Calculated properties

- shorted capacitor of wurtzite Al0.67Sc0.33N (0001) on Pt(111) and under Zr-ended ZrN(111), 8 cation planes thick, ordered alloy with zigzag chains of the rarer cation, fcc Pt and rock-salt ZrN strained to fit the film, abrupt single-domain model, polarized away from the top interface: r²SCAN+rVV10 (remark: not checked against measurements) normalized out-of-plane polarization P/P_bulk in the middle of the film 106 %
- shorted capacitor of wurtzite Al0.67Sc0.33N (0001) on Mo(110) and under Ti-ended TiN(111), 8 cation planes thick, ordered alloy with zigzag chains of the rarer cation, bcc Mo and rock-salt TiN strained to fit the film, abrupt single-domain model, polarized away from the top interface: r²SCAN+rVV10 (remark: not checked against measurements; the top electrode is strained by up to 5.6%) normalized out-of-plane polarization P/P_bulk in the middle of the film 104 %